Simulation summary

| Formula | Symmetry | Theory | Volume [Å^3/atom] |
|---|---|---|---|
| tetragonal ScTi4N5 | I4/mmm, no. 139 | r²SCAN | 10 |